First-principles data

r2SCAN-D4//ωB97X-D3(BJ) gives the gas-phase dissociative electron attachment e⁻ + Sn(NHMe)4 → Sn(NHMe)3⁻ + NHMe (remark: not checked against measurements) a thermodynamic energy threshold E_thr at 0 K of 0.45 eV. CCSD(T)//ωB97X-D3(BJ) predicts that the gas-phase dissociative ionization e⁻ + ZrF3(NH2) → ZrF2(NH2)⁺ + F + 2 e⁻ (remark: not checked against measurements) has a thermodynamic energy threshold E_thr at 0 K of 13.80 eV. CCSD(T)//ωB97X-D3(BJ) gives the gas-phase ion-pair dissociation e⁻ + MoSCl3 → MoCl3⁺ + S⁻ + e⁻ (remark: not checked against measurements; some of this molecule's thresholds have a large triples correction) a thermodynamic energy threshold E_thr at 0 K of 11.06 eV. B2GP-PLYP-D3(BJ)//ωB97X-D3(BJ) gives the dissociative ionization channel Al(allyl)(g) + e⁻ → Al(g) + allyl⁺(g) + 2 e⁻ (remark: not checked against measurements) a thermodynamic energy threshold E_thr at 0 K of 10.60 eV. ωB97M-V//ωB97X-D3(BJ) predicts that the gas-phase ion-pair formation e⁻ + SiF2(OiPr) → SiF(OiPr)⁺ + F⁻ + e⁻ (remark: not checked against measurements) has a thermodynamic energy threshold E_thr at 0 K of 10.22 eV. ωB97M-V//ωB97X-D3(BJ) predicts that dissociative ionization of gaseous AcOH to HOCO⁺ + CH3 + 2e⁻ by electron impact (parent molecule: acetic acid) has a thermodynamic energy threshold E_thr at 0 K of 12.05 eV. CCSD(T)//ωB97X-D3(BJ) gives the gas-phase dissociative ionization e⁻ + ReO3(OMe) → ReO3⁺ + OCH3 + 2 e⁻ (remark: not checked against measurements; some of this molecule's thresholds have a large triples correction) a thermodynamic energy threshold E_thr at 0 K of 14.60 eV. CCSD(T)//ωB97X-D3(BJ) gives the gas-phase dissociative ionization e⁻ + SiMe(OH)2 → Si(OH)2⁺ + CH3 + 2 e⁻ (remark: not checked against measurements) a thermodynamic energy threshold E_thr at 0 K of 10.81 eV.